DFT results

4H-SiC (space group P6₃mc), point defect Nᵢ, 4H, q = -1, n_def = 1×10²⁰ cm⁻³, without phonon-carrier scattering, isotropic average by r2SCAN + T-matrix and Boltzmann transport (remark: this method missed its lab check on dopants that give free carriers; the defect's scattering is probably a little low) -> κ_lat at 300 K with defect-induced IFC changes alone (defect mass set to zero) 203 W m⁻¹ K⁻¹